| crystal | system | method | remark | result |
|---|---|---|---|---|
| amorphous SiO2 film surface with an areal OH density of 4.1/nm² | Si(NCO)4 adsorbed, in-plane cell area 1.45 nm² | transition-state theory on r2SCAN+rVV10 | not checked against measurements; one patch of a glass that a learned potential made; the reference surface relaxed to a lower form; the slab has a lower form | Arrhenius activation energy Ea,des for desorption of the intact molecule, T = 250 °C 1.03 eV; log10 of the attempt frequency for molecular desorption in s⁻¹ at 250 °C 19.9; base-10 logarithm of the rate constant for desorption of the intact molecule in s⁻¹ at 150 °C 7.5; base-10 logarithm of the rate constant for desorption of the intact molecule in s⁻¹ at 250 °C 9.9; base-10 logarithm of the rate constant for desorption of the intact molecule in s⁻¹ at 350 °C 11.5; base-10 logarithm of the rate constant for desorption of the intact molecule in s⁻¹ at 450 °C 12.6 |
| clean (0001) facet of Ru | (cyclopentadienyl)trimethoxohafnium adsorbed on a full inhibitor layer of butanethiol (bound by BuSH → C4H9S* + ½ H2; 5.7 per nm²), less one molecule per cell,, in-plane cell area 1.57 nm² | transition-state theory on optB88-vdW//r2SCAN+rVV10 | not checked against measurements; with estimated vibrations | Arrhenius activation energy Ea,des for desorption of the intact molecule, T = 250 °C 0.82 eV; base-10 logarithm of the rate constant for desorption of the intact molecule in s⁻¹ at 150 °C 8.5; base-10 logarithm of the rate constant for desorption of the intact molecule in s⁻¹ at 250 °C 10.4; base-10 logarithm of the rate constant for desorption of the intact molecule in s⁻¹ at 350 °C 11.7 |
| a-Si3N4 with 4.3 NH2/nm² and 4.3 NH/nm² | MoO2Cl2 adsorbed on a full inhibitor layer of phenol (bound by phenol → C6H5O* + H*; 1.7 per nm²), in-plane cell area 1.16 nm² | transition-state theory on r2SCAN+rVV10 | not checked against measurements; one patch of a glass that a learned potential made; the slab has a lower form; with estimated vibrations | Arrhenius activation energy Ea,des for desorption of the intact molecule, T = 400 °C 1.36 eV; log10 of the attempt frequency for molecular desorption in s⁻¹ at 400 °C 17.5; base-10 logarithm of the rate constant for desorption of the intact molecule in s⁻¹ at 250 °C 4.3; base-10 logarithm of the rate constant for desorption of the intact molecule in s⁻¹ at 400 °C 7.2; base-10 logarithm of the rate constant for desorption of the intact molecule in s⁻¹ at 550 °C 9.1 |
| clean (110) facet of W | MoO2Cl2 adsorbed on a full inhibitor layer of aniline (bound by aniline → C6H6N* + ½ H2; 2.0 per nm²), less one molecule per cell,, in-plane cell area 1.48 nm² | transition-state theory on rev-vdW-DF2//r2SCAN+rVV10 | not checked against measurements; with estimated vibrations | Arrhenius activation energy Ea,des for desorption of the intact molecule, T = 400 °C 4.37 eV; base-10 logarithm of the rate constant for desorption of the intact molecule in s⁻¹ at 250 °C -24.1; base-10 logarithm of the rate constant for desorption of the intact molecule in s⁻¹ at 400 °C -14.7; base-10 logarithm of the rate constant for desorption of the intact molecule in s⁻¹ at 550 °C -8.7 |